Simulation summary

We ran PW91 on a two-dimensional structure of CdMgCl₄ and found that its ionization potential is 8.02 eV.
When a two-dimensional structure of Na₂H₆SnO₆ is calculated with DFT-PBE, the ionization potential is 5.91 eV.
When a two-dimensional structure of indium monoselenide (InSe) (-1.5% equibiaxial in-plane strain) is calculated with DFT-PBEsol, the ionization potential is 6.09 eV.
We ran DFT-PBEsol on a sheet of SnSb2Te4 (+1.2% biaxial strain in its plane) and found that its ionization potential is 5.09 eV.
We ran DFT-r2SCAN on a two-dimensional structure of hafnium diselenide (HfSe₂) and found that its ionization potential is 5.95 eV.
When a sheet of Bi2S3 is calculated with HSEsol, the ionization potential is 6.40 eV.
When a two-dimensional structure of TiHfAs₂Br₂ (+4% equibiaxial in-plane strain) is calculated with LAK (remark: doubtful), the ionization potential is 5.71 eV.
When a sheet of InGaSe2 is calculated with DFT (LDA) (remark: doubtful), the ionization potential is 6.06 eV.
We ran rev-vdW-DF2 on a two-dimensional structure of antimony sulfobromide (SbSBr) and found that its ionization potential is 6.50 eV.
When a two-dimensional structure of tungsten dioxide (WO₂) is calculated with optB88-vdW, the ionization potential is 6.80 eV.
We ran DFT-PBE on a two-dimensional structure of W₃S₅Te (remark: doubtful) and found that its ionization potential is 5.04 eV.
When a two-dimensional structure of MoWO₆ is calculated with DFT-HSE06 (remark: doubtful), the ionization potential is 9.80 eV.
When a sheet of SnO is calculated with RPBE, the ionization potential is 5.16 eV.
When a two-dimensional structure of GeBi₂Se₂Te₂ is calculated with DFT-r2SCAN (remark: doubtful), the ionization potential is 5.36 eV.
When a two-dimensional structure of ZrHf₂S₃Se₃ (+0.5% uniaxial strain along the shortest lattice vector) is calculated with DFT-PBE, the ionization potential is 5.72 eV.
When a sheet of Bi2InSbS6 is calculated with DFT-PBEsol (remark: doubtful), the ionization potential is 5.84 eV.
We ran PW91 on a two-dimensional structure of germanium selenide (GeSe) and found that its ionization potential is 4.74 eV.
When a two-dimensional structure of antimony trisulfide (Sb₂S₃) is calculated with PBE+SOC, the ionization potential is 5.90 eV.
When a two-dimensional structure of MoWS₄ (+0.5% equibiaxial in-plane strain) is calculated with DFT-PBE, the ionization potential is 5.79 eV.
When a two-dimensional structure of molybdenum trichloride (MoCl₃) (+3.6% equibiaxial in-plane strain) is calculated with DFT-PBEsol, the ionization potential is 5.32 eV.
When a sheet of ZrBr2 is calculated with HSE06@PBE, the ionization potential is 4.48 eV.
We ran r2SCAN+rVV10 on a two-dimensional structure of Sn₂TiS₆ (+1.5% equibiaxial in-plane strain) and found that its ionization potential is 6.81 eV.
We ran DFT-PBE on a two-dimensional structure of ZrHfS₄ and found that its ionization potential is 6.45 eV.
When a two-dimensional structure of ZrHfSe₄ (+1.5% uniaxial strain along the shortest lattice vector) is calculated with DFT-PBEsol, the ionization potential is 5.50 eV.